r2SCAN meta-GGA predicts that the (110) surface of tetragonal Ir<sub>3</sub>Co<sub>4</sub>Pt intermetallic (P4mm, tetragonal) (5.6 Å slab) has a work function of 5.1 eV.

BEEF-vdW predicts that the (100) surface of CaGa4 (I4/mmm) (10.8 Å film) has a work function of 4.1 eV.

r2SCAN meta-GGA predicts that the (010) surface of Sc2Pt4AlGe (Amm2) (7.0 Å film) has a work function of 3.9 eV.

DFT-LDA predicts that the (110) surface of tetragonal Ba<sub>2</sub>Zn intermetallic (I4/mmm, tetragonal) (5.7 Å slab) has a work function of 1.1 eV.